Calculated properties

compound & space group & system & method & energy per atom referenced to the R3m structure [meV per atom] \\
\hline
6H-silicon carbide & No. 186 & relaxed from P63mc polymorph 1 & GFN1-xTB (tight binding) & 2.02 \\